DFT results

At the r²SCAN-D4//ωB97X-D3(BJ) level, gaseous Hf(NH2)(NMe2) (name: amido(dimethylamido)hafnium) (remark: not checked against measurements; more diffuse functions might bind the anion more) shows an adiabatic electron affinity of 0.38 eV and an anion vertical detachment energy of 0.52 eV.
At the ωB97M-V//ωB97X-D3(BJ) level, the gas-phase dissociative electron attachment e⁻ + ScCl2 → ScCl⁻ + Cl (remark: not checked against measurements) shows a thermochemical threshold energy at 0 K of 3.87 eV.